PBE0, of the electrons alone, at long wavelengths predicts that zirconium orthosilicate in No. 141 has a birefringence of 0.055 and a refractive index (RI) of 1.913. When it is measured, the size of the birefringence is 0.058 (zircon, single crystal, at 589 nm) and the refractive index is 1.95 (zircon, average).
r²SCAN+D4 predicts that diyttrium carbide electride has a volumetric mass density of 4.57 g/cc, a decomposition energy (negative if stable) of -63 meV per atom and a DOS(EF) of 0.41 per eV per atom.
PBEsol gives In3Te2Se2 in C2/m a formation energy from the elements of -0.37 eV per atom.
DD-r²SCANH with spin-orbit coupling gives AgCdGaTe3 in I-42d a computed band gap of 1.12 eV.